Calculated properties

| Compound | Symmetry | Case | Method | Result |
|---|---|---|---|---|
| Mg2BeCd3Se6 | P3m1 | - | PBEsol | theoretical minimum direct energy gap 0.983 eV |
| As2O3 | R3m | -1% uniaxial strain along [1-100] | SCAN+rVV10 | mh* (harmonic average over directions) 1.047 m_0; strain energy Es 0.770 meV/atom; σ (uniaxial, tension positive) -1.287 GPa |